Simulation summary

When Ca23PtSb8(BO3)8 (P-6m2) is calculated with r2SCANh, the net magnetic moment μ is 0.00 μB per atom.